Computed values

With DFT (r2SCAN), we obtain for a CaB₆(111) slab (Pm3̄m, cubic) a work function φ of 4.65 eV. When CaB6 (Pm-3m) is measured, the work function is 2.86 eV (Richardson constant 2.6 A/cm2K2).

Calculations on Gd₇Ni₈AlO₁₆ (P1̄, triclinic) with DFT (r2SCAN) (remark: the magnetic order is undecided) yield a magnetic moment per atom of 1.28 μB/atom.

Calculations on ThNb₂O₇ (C2/m, monoclinic) with DFT (r2SCAN) yield a volume per atom of 12.5 Å3/atom.

Calculations on MgHg8Zn7O16 (R-3m) with r2SCANh yield a mass per unit volume of 9.09 g/cm³ and an energy relative to competing phases of 60 meV per atom.